When Al2SnO5 (Pnna) is calculated with r²SCAN+rVV10, the net spin moment is 0.00 μB per atom.
When Ni$_{2}$N$_{3}$O$_{3}$F$_{7}$ (Cm) is calculated with DFT-HSE06, the computed band gap is 2.56 eV.
We ran DFT-r2SCAN on Ti$_{2}$PtO$_{6}$ (C2/c) and found that its mean atomic volume is 11.6 Å3/atom.
When Fe$_{4}$Nb$_{4}$Ge$_{3}$Si$_{4}$ (I4/mmm) is calculated with DFT-r2SCAN, the ρ is 7.46 g/cm3, the cohesive energy is 5.38 eV/atom and the density of states at the Fermi level is 0.495 per eV per atom.
We ran DFT-r2SCAN on RuTiO$_{4}$ (P2/c) and found that its mean atomic volume is 11.7 Å3/atom.
When Nb$_{2}$HfO$_{5}$ (P$\bar{1}$) is calculated with DFT-r2SCAN, the mean atomic volume is 14.2 Å3/atom.
When CoFeSe3 (Pmn21) is calculated with r²SCAN+rVV10, the mean atomic volume is 18.5 Å3/atom.
We ran r²SCAN+DMFT at 600 K on Ba4Tc3O12 (R-3m) (double counting: following, bands: r2scan, kelvin: 600) and found that its magnetic-ion character at the poorer band edge in DMFT, set to 0 if gapless or if a wide band determines the gap is 0.00 %.
When GaIn$_{2}$FeCoO$_{7}$ (P6$_{3}$mc) is calculated with r²SCAN+U, the maximum local moment m$_{max}$ is 3.83 Bohr magnetons, the magnetic polarization J is 0.00 T and the energy of the lowest non-ferromagnetic order relative to the ferromagnetic state is -113 meV per magnetic atom.
We ran r²SCAN+U on triclinic CuMgV2O6 (P-1) (remark: the magnetic order is undecided) and found that its maximum local moment m$_{max}$ is 0.80 Bohr magnetons and its energy of the lowest non-ferromagnetic order relative to the ferromagnetic state is 1 meV per magnetic atom.
When ZrSc$_{3}$O$_{5}$N (I2$_{1}$2$_{1}$2$_{1}$) is calculated with DFT-HSE06, the computed smallest valence-to-conduction band separation at the same k-point is 4.14 eV.
We ran DFT-r2SCAN on Y$_{4}$B$_{3}$ (I4/mmm) and found that its computed band gap is 0.00 eV.
When Mo$_{3}$NaSe$_{3}$ (P6$_{3}$/m) is calculated with r²SCAN+rVV10, the mean atomic volume is 20.7 Å3/atom.
When NbFeNiO$_{4}$F$_{2}$ (Pm) is calculated with r²SCAN+U, the compression modulus is 164 GPa.
When Cr$_{2}$Ti (Fd$\bar{3}$m) is calculated with derived from r²SCAN and from the RPA on formation and cohesion (on r²SCAN's orbitals), the formation energy difference (RPA − DFT) is -0.18 eV/atom.
When Mn$_{5}$Mg$_{6}$Li$_{27}$N$_{22}$ (P1) is calculated with r²SCANh, the energy of the lowest non-ferromagnetic order relative to the ferromagnetic state is 1 meV per magnetic atom.
When Mn3P2 (Cmcm) is calculated with r²SCAN+rVV10, the maximum local moment m$_{max}$ is 3.58 Bohr magnetons, the magnetic polarization J is 0.00 T and the magnitude of the spin polarization at the Fermi level is 0.00 %.
When B$_{4}$C (Cm) is calculated with DFT-r2SCAN, the net spin moment is 0.00 μB per atom.
When PdNi (R$\bar{3}$m) is calculated with DFT-r2SCAN, the net spin moment is 0.58 μB per atom.
We ran DFT-r2SCAN on CdLi$_{2}$Ge (F$\bar{4}$3m) and found that its heat of formation is -0.32 eV/atom.
When In$_{6}$O$_{10}$ (R$\bar{3}$) is calculated with DFT-r2SCAN, the heat of formation is -1.60 eV/atom.
We ran DFT-r2SCAN on Ti$_{4}$O$_{3}$N$_{2}$ (C2) and found that its mean atomic volume is 10.1 Å3/atom.
We ran BEEF-vdW on Ga$_{2}$CoCr$_{2}$ (I4/mmm) and found that its ρ is 7.89 g/cm3, its decomposition energy ΔE$_{d}$ (compound minus competing phases) is 36 meV per atom and its density of states at the Fermi level is 0.63 per eV per atom.
When Gd$_{2}$Ca$_{2}$O$_{5}$ (C2/m) is calculated with DFT-r2SCAN, the heat of formation is -3.46 eV/atom.